Calculated properties

We ran DFT-r2SCAN on Mn diffusion along the coincidence interface of Cu(001) with TiN(001) (13:9 lattice match, 33.7° rotation, strains of 1.5% and 1.5% in TiN) (remark: this method missed its lab check; an idealized interface; may depend on the cell's width) and found that its Mn_Cu–V_Cu pair migration barrier along [110] is 1.25 eV, its Mn_Cu–V_Cu pair migration barrier along [-110] is 1.25 eV, its Em^[110] (Mn interstitial/interstitialcy) is 1.58 eV and its Em^[-110] (Mn interstitial/interstitialcy) is 1.58 eV.